Compound  Case  Method  Remark  Initial-state part of the Si 2p3/2 shift (relative to Si bonded to 3 C and Sb in gaseous Sb(SiMe3)3) [eV]
α-cristobalite SiO2(101) surface with 4.9 single silanol groups per nm²  Si atom (in C6H18Cl2GeSbSi2; bonded to 3 C and Sb; one of 2 alike) of the adsorbed product of the step O-GeCl3* + Sb(SiMe3)3 → O-GeCl2(Sb(SiMe3)2)* + SiMe3Cl (earlier: GeCl4 binds at O-H and loses Cl as HCl), adsorbed at an areal density of 0.61/nm²  r2SCAN ΔSCF on r2SCAN+rVV10 geometries  not checked against measurements; the product may have lower forms  0.82